Simulation summary

- orthorhombic ZrNbMo₂Ge₂ (Pmn2₁, No. 31): TASK density of states within about 0.4 eV of the Fermi level 0.548 states/eV per atom
- tetragonal Hf₂Ir₃ (I4/mmm, No. 139): TM density of states within about 0.4 eV of the Fermi level 0.747 states/eV per atom
- CrFePt6 (P4/mmm), 1 + 1 superlattice: PBEsol+SOC density of states within about 0.4 eV of the Fermi level 1.182 states/eV per atom, largest spin moment on one atom 3.207 μB, largest orbital moment on one atom, in size 0.184 μB
- tetragonal La₂FeRuAl₆ (P4/mmm, No. 123), superlattice with 1/1 periodicity: HSE06 density of states within about 0.4 eV of the Fermi level 0.239 states/eV per atom
- Mn3Co (P-6m2): BEEF-vdW density of states within about 0.4 eV of the Fermi level 1.360 states/eV per atom
- tetragonal VCuAl (P4/nmm, No. 129): r²SCAN density of states within about 0.4 eV of the Fermi level 0.531 states/eV per atom
- Hf2ZrN (Cmmm): OFR2 density of states within about 0.4 eV of the Fermi level 0.531 states/eV per atom
- tetragonal CuAl₂Ru₂ (P4/m, No. 83), superlattice with 1/1 periodicity: LDA density of states within about 0.4 eV of the Fermi level 0.656 states/eV per atom
- orthorhombic BaSrMg₆Ag₄ (Pmma, No. 51), superlattice with 2/2 periodicity: v2-sregTM density of states within about 0.4 eV of the Fermi level 0.551 states/eV per atom
- orthorhombic VPdAu (Pmmn, No. 59), superlattice with 2/2 periodicity: LDA density of states within about 0.4 eV of the Fermi level 0.856 states/eV per atom
- hexagonal SnPbTe₂ (P6̄m2, No. 187), superlattice with 4/4 periodicity: HSE06 density of states within about 0.4 eV of the Fermi level 0.123 states/eV per atom
- orthorhombic NbPt₂ (Immm, No. 71): r²SCAN density of states within about 0.4 eV of the Fermi level 0.534 states/eV per atom
- tetragonal MgCdY₆Al₄ (P4/mmm, No. 123), superlattice with 2/2 periodicity: r²SCAN density of states within about 0.4 eV of the Fermi level 0.514 states/eV per atom
- orthorhombic TaMn₂B (Cmcm, No. 63): r²SCAN density of states within about 0.4 eV of the Fermi level 0.693 states/eV per atom
- BaSrAu2Si2 (P-6m2), 2 + 2 superlattice: MS-PBEl density of states within about 0.4 eV of the Fermi level 0.554 states/eV per atom
- AlTe (Fm-3m): r²SCAN density of states within about 0.4 eV of the Fermi level 0.407 states/eV per atom
- PdPtNi6 (P-3m1), 2 + 2 superlattice: PBEsol density of states within about 0.4 eV of the Fermi level 1.668 states/eV per atom, spin polarisation near the Fermi level -58.05 %, largest spin moment on one atom 0.654 μB
- tetragonal Sc₄Hf₂TlIn (P4/mmm, No. 123), superlattice with 1/1 periodicity: r²SCAN density of states within about 0.4 eV of the Fermi level 0.931 states/eV per atom
- HfNbS2Te2 (P3m1): rVV10 density of states within about 0.4 eV of the Fermi level 0.517 states/eV per atom, shear modulus (Hill average) 21.34 GPa, Young's modulus (Hill average) 53.12 GPa, elastic constant C11 94.99 GPa, elastic constant C12 20.52 GPa, elastic constant C13 13.73 GPa
- rhombohedral AgInS₂ (R3m, No. 160): mTASK density of states within about 0.4 eV of the Fermi level 0.106 states/eV per atom
- hexagonal NbSe (P6̄m2, No. 187): TPSS density of states within about 0.4 eV of the Fermi level 0.684 states/eV per atom
- monoclinic Co₂TeSeS₂ (P2₁, No. 4), superlattice with 2/2 periodicity: PBEsol density of states within about 0.4 eV of the Fermi level 0.738 states/eV per atom
- orthorhombic YPtSi₂ (Cmcm, No. 63): OFR2 density of states within about 0.4 eV of the Fermi level 0.317 states/eV per atom
- tetragonal Al₆BiSbTe₄ (P4/nmm, No. 129), superlattice with 2/2 periodicity: BLYP density of states within about 0.4 eV of the Fermi level 0.356 states/eV per atom
- CdHgSeS (R3m), 1 + 1 superlattice: SCAN+rVV10 density of states within about 0.4 eV of the Fermi level 0.373 states/eV per atom
- orthorhombic ZrTa₃AlSn (Aem2, No. 39), superlattice with 1/1 periodicity: LAK density of states within about 0.4 eV of the Fermi level 0.569 states/eV per atom
- trigonal Zr₂Pd₄ZnGa (P3̄m1, No. 164), superlattice with 1/1 periodicity: MVS density of states within about 0.4 eV of the Fermi level 0.586 states/eV per atom
- V₂GaC MAX phase: BLYP density of states within about 0.4 eV of the Fermi level 0.599 states/eV per atom
- tetragonal MnMoCo₂Ni₄ (P4/mmm, No. 123), superlattice with 1/1 periodicity: LDA density of states within about 0.4 eV of the Fermi level 1.118 states/eV per atom, spin polarisation near the Fermi level 19.32 %, largest spin moment on one atom 2.835 μB
- orthorhombic CaCu₂O₃ (Pmmn, No. 59): HSE06 density of states within about 0.4 eV of the Fermi level 0.200 states/eV per atom
- orthorhombic Y₂Si₃Ge₃ (Amm2, No. 38), superlattice with 1/1 periodicity: N12 density of states within about 0.4 eV of the Fermi level 0.323 states/eV per atom
- tetragonal TiTaCu (P4/nmm, No. 129): LDA density of states within about 0.4 eV of the Fermi level 0.913 states/eV per atom